Simulation summary

harmonic transition-state theory on optB88-vdW//rev-vdW-DF2 run on the reaction Rh(Me-amd)(CO)2* → Rh(CO)2* + Me-amd* on Rh(111) precovered with 5.7 NH per nm², 1.57 nm² cell, Me-amd: N,N'-dimethylacetamidinate (remark: the same calculation in rev-vdW-DF2 missed its lab check on clean surfaces' barriers; the barrier may be too high, as the path starts above the reactants' lowest state; may be too fast, as any rise to the separated fragments isn't counted) finished: log10 of the forward rate constant in s⁻¹ (200 °C) = 7.2, log10 of the forward rate constant in s⁻¹ (300 °C) = 8.0, log10 of the forward rate constant in s⁻¹ (400 °C) = 8.6, log10 of the reaction probability per collision from the gas (300 °C, if the layer doesn't block it) = 0.0
harmonic transition-state theory on RPBE//rev-vdW-DF2 run on surface reaction CHC_ads → C2_ads + H_ads on single-crystal Ir(100) finished: log10 of the forward rate constant in s⁻¹ (200 °C) = -0.7, log10 of the forward rate constant in s⁻¹ (300 °C) = 1.7, log10 of the forward rate constant in s⁻¹ (400 °C) = 3.4, log10 of the backward rate constant in s⁻¹ (300 °C, per site at unit coverages) = 7.7